{"compound": "Ti₈NaO₁₃", "space_group": "#1", "method": "hybrid DFT (HSE06)", "computed min. direct gap [eV]": 1.60}
{"compound": "Ba(OH)I·4H₂O", "space_group": "#2", "method": "GW (G₀W₀@r2SCAN)", "computed min. direct gap [eV]": 6.38, "renormalisation factor Z at the valence-band maximum": 0.82, "renormalisation factor Z at the conduction-band minimum": 0.87, "computed fundamental gap including spin–orbit effects [eV]": 6.21, "computed minimum direct band gap with spin-orbit coupling [eV]": 6.21}